We ran GGA-PBEsol on MoNW [No. 109] and found that its density of states within about 0.2 eV of the Fermi level is 0.627 states/eV per atom. When neutral antisite Al on the Bi sublattice in Al₂SbBi [P4̄m2, #115] (32 atoms per supercell) is calculated with DFT-LDA, the mean outward shift of the defect site's first shell of neighbours is -0.152 Å and the largest shift of a host atom is 0.163 Å. We ran GGA-PBE on the AlAs2Ga (010) surface [No. 8] (slab thickness = 9.9 Å) and found that its electron affinity is 3.88 eV. When MnMoN2 [No. 194] is calculated with DFT-LDA, the energy of formation is -0.71 eV/atom. We ran GGA-PBEsol on SnPbSe2 [P4/mmm] and found that its volume is 27.4 Å³/atom. When Bi2Sb2Se3Te3 [No. 8] is calculated with PBE+D3(BJ), the lattice constant a is 7.283 Å, the lattice constant b is 4.205 Å and the lattice constant c is 19.58 Å. We ran PW91 on the SiWZr (010) surface [No. 46] (slab thickness = 12.5 Å) and found that its density of states within about 0.2 eV of the Fermi level is 0.777 states/eV per atom. We ran HSE06@PBE on a thin film exposing the (110) face of AsIn (thickness ~9 Å, Sb replacing the outermost As atoms) and found that its electron affinity is 3.55 eV. When the GeMnPd (10-10) surface [No. 189] (slab thickness = 10.0 Å) is calculated with GGA-PBE, the density of states within about 0.2 eV of the Fermi level is 0.471 states/eV per atom, the spin polarisation near the Fermi level is -36.04 % and the largest spin moment on one atom is 3.453 μB. We ran GGA-PBE on the (11-20) surface of CoCuSi4 [R-3m] (5.8 Å film) and found that its work function is 4.84 eV. When a two-dimensional (2D) nanosheet of As4I3P3 [No. 8] (thickness of 2 layers) is calculated with RPBE+D3 (remark: doubtful), the work function is 5.15 eV. When the (100) surface of Mn2CoNiP2 [Pmn21] (6.8 Å film) is calculated with GGA-PBEsol, the mean distance to the nearest neighbour is 2.224 Å, the distance between the film's outermost nuclei is 5.307 Å and the shortest distance between two atoms is 2.140 Å.